- monoclinic TiMoGeSi3(100) [C2, no. 5], slab thickness = 4.1 Å: DFT (PBEsol) surface formation energy 1.80 J m⁻²
- fluorite-type PtAl2(111) [Fm-3m, no. 225], slab thickness = 3.4 Å: DFT (PBE) (remark: doubtful: it includes the strain energy of another functional's geometry) surface formation energy 1.14 J m⁻²
- rhombohedral intermetallic PdNi(10-10) [R-3m, no. 166], slab thickness = 5.4 Å: DFT (PBE) surface formation energy 1.66 J m⁻²
- hexagonal intermetallic NaHg2(11-20) [P6/mmm, no. 191], slab thickness = 10.3 Å: DFT (PBE) surface formation energy 0.31 J m⁻²